DFT results

When an isolated pair of neutral Nb and Ta atoms (lowest electronic state found, head-on collision, by centre-of-mass energy) is calculated with scalar-relativistic CCSD(T) (remark: not checked against measurements), the internuclear separation at closest approach for E = 300 eV is 0.932 Å, the internuclear separation at closest approach for E = 1000 eV is 0.702 Å and the internuclear separation at closest approach for E = 3000 eV is 0.519 Å.
When the magnesium–lanthanum neutral-atom pair in isolation (lowest electronic state found, head-on collision, vs. center-of-mass energy) is calculated with scalar-relativistic PBE0 (remark: not checked against measurements), the internuclear separation at closest approach for E = 1 eV is 2.359 Å, the internuclear separation at closest approach for E = 3 eV is 2.110 Å, the internuclear separation at closest approach for E = 10 eV is 1.748 Å, the internuclear separation at closest approach for E = 30 eV is 1.426 Å, the internuclear separation at closest approach for E = 100 eV is 1.055 Å and the internuclear separation at closest approach for E = 300 eV is 0.779 Å.
We ran scalar-relativistic r²SCAN on an isolated neutral He–He atom pair (lowest electronic state found, head-on collision, vs. center-of-mass energy) (remark: this method missed its lab check on noble gases' repulsion below 80 eV) and found that its internuclear separation at closest approach for E = 1 eV is 1.348 Å, its internuclear separation at closest approach for E = 3 eV is 1.075 Å, its internuclear separation at closest approach for E = 10 eV is 0.765 Å, its internuclear separation at closest approach for E = 30 eV is 0.4736 Å, its internuclear separation at closest approach for E = 100 eV is 0.2317 Å and its internuclear separation at closest approach for E = 300 eV is 0.1157 Å.
When the cobalt–iodine neutral-atom pair in isolation (lowest electronic state found, head-on collision, vs. center-of-mass energy) is calculated with scalar-relativistic CCSD(T) (remark: not checked against measurements), the internuclear separation at closest approach for E = 1 eV is 1.847 Å, the internuclear separation at closest approach for E = 3 eV is 1.760 Å, the internuclear separation at closest approach for E = 10 eV is 1.588 Å, the internuclear separation at closest approach for E = 30 eV is 1.368 Å and the internuclear separation at closest approach for E = 100 eV is 1.098 Å.
When the sodium–indium neutral-atom pair in isolation (lowest electronic state found, head-on collision, vs. center-of-mass energy) is calculated with scalar-relativistic r²SCAN (remark: not checked against measurements), the internuclear separation at closest approach for E = 1 eV is 2.159 Å, the internuclear separation at closest approach for E = 3 eV is 1.904 Å, the internuclear separation at closest approach for E = 10 eV is 1.553 Å, the internuclear separation at closest approach for E = 30 eV is 1.266 Å, the internuclear separation at closest approach for E = 100 eV is 0.993 Å and the internuclear separation at closest approach for E = 300 eV is 0.742 Å.
When the scandium–bromine neutral-atom pair in isolation (lowest electronic state found, head-on collision, vs. center-of-mass energy) is calculated with scalar-relativistic PBE0 (remark: not checked against measurements), the internuclear separation at closest approach for E = 1 eV is 1.792 Å, the internuclear separation at closest approach for E = 3 eV is 1.722 Å, the internuclear separation at closest approach for E = 10 eV is 1.566 Å, the internuclear separation at closest approach for E = 30 eV is 1.345 Å, the internuclear separation at closest approach for E = 100 eV is 1.051 Å and the internuclear separation at closest approach for E = 300 eV is 0.793 Å.
We ran scalar-relativistic MP2 on an isolated pair of neutral Be and Al atoms (lowest electronic state found, head-on collision, by centre-of-mass energy) (remark: not checked against measurements) and found that its internuclear separation at closest approach for E = 1000 eV is 0.2298 Å and its internuclear separation at closest approach for E = 3000 eV is 0.1223 Å.
When the chlorine–platinum neutral-atom pair in isolation (lowest electronic state found, head-on collision, vs. center-of-mass energy) is calculated with scalar-relativistic ωB97M-V (remark: not checked against measurements; lacks spin-orbit coupling, which matters here), the internuclear separation at closest approach for E = 1 eV is 1.691 Å, the internuclear separation at closest approach for E = 3 eV is 1.630 Å, the internuclear separation at closest approach for E = 10 eV is 1.493 Å, the internuclear separation at closest approach for E = 30 eV is 1.304 Å and the internuclear separation at closest approach for E = 100 eV is 1.059 Å.
When an isolated pair of neutral Cr and Xe atoms (lowest electronic state found, head-on collision, by centre-of-mass energy) is calculated with scalar-relativistic CCSD(T) (remark: not checked against measurements; less sure, as one determinant describes the pair poorly), the internuclear separation at closest approach for E = 10 eV is 1.761 Å and the internuclear separation at closest approach for E = 3000 eV is 0.4404 Å.
When an isolated pair of neutral Ag atoms (lowest electronic state found, head-on collision, by centre-of-mass energy) is calculated with scalar-relativistic Hartree-Fock (remark: not checked against measurements), the internuclear separation at closest approach for E = 1000 eV is 0.706 Å and the internuclear separation at closest approach for E = 3000 eV is 0.509 Å.
We ran scalar-relativistic Hartree-Fock on the nickel–mercury neutral-atom pair in isolation (lowest electronic state found, head-on collision, vs. center-of-mass energy) (remark: not checked against measurements) and found that its internuclear separation at closest approach for E = 3 eV is 2.095 Å, its internuclear separation at closest approach for E = 10 eV is 1.742 Å, its internuclear separation at closest approach for E = 30 eV is 1.445 Å, its internuclear separation at closest approach for E = 100 eV is 1.143 Å, its internuclear separation at closest approach for E = 300 eV is 0.891 Å and its internuclear separation at closest approach for E = 1000 eV is 0.661 Å.
When the iron–barium neutral-atom pair in isolation (lowest electronic state found, head-on collision, vs. center-of-mass energy) is calculated with scalar-relativistic CCSD(T) (remark: not checked against measurements; less sure, as one determinant describes the pair poorly), the internuclear separation at closest approach for E = 1 eV is 2.084 Å and the internuclear separation at closest approach for E = 3 eV is 1.818 Å.
When an isolated pair of neutral Ar and Cu atoms (lowest electronic state found, head-on collision, by centre-of-mass energy) is calculated with scalar-relativistic MP2 (remark: not checked against measurements), the internuclear separation at closest approach for E = 1 eV is 1.950 Å, the internuclear separation at closest approach for E = 3 eV is 1.687 Å, the internuclear separation at closest approach for E = 10 eV is 1.432 Å, the internuclear separation at closest approach for E = 30 eV is 1.193 Å, the internuclear separation at closest approach for E = 100 eV is 0.919 Å and the internuclear separation at closest approach for E = 300 eV is 0.700 Å.
We ran scalar-relativistic MP2 on an isolated pair of neutral Ne and K atoms (lowest electronic state found, head-on collision, by centre-of-mass energy) (remark: not checked against measurements) and found that its internuclear separation at closest approach for E = 1000 eV is 0.3843 Å and its internuclear separation at closest approach for E = 3000 eV is 0.234 Å.
We ran scalar-relativistic CCSD(T) on the fluorine–indium neutral-atom pair in isolation (lowest electronic state found, head-on collision, vs. center-of-mass energy) (remark: not checked against measurements) and found that its internuclear separation at closest approach for E = 1 eV is 1.470 Å, its internuclear separation at closest approach for E = 3 eV is 1.426 Å, its internuclear separation at closest approach for E = 10 eV is 1.321 Å, its internuclear separation at closest approach for E = 30 eV is 1.163 Å, its internuclear separation at closest approach for E = 100 eV is 0.925 Å and its internuclear separation at closest approach for E = 300 eV is 0.694 Å.
When the helium–calcium neutral-atom pair in isolation (lowest electronic state found, head-on collision, vs. center-of-mass energy) is calculated with scalar-relativistic Hartree-Fock (remark: not checked against measurements), the internuclear separation at closest approach for E = 1000 eV is 0.2025 Å and the internuclear separation at closest approach for E = 3000 eV is 0.1027 Å.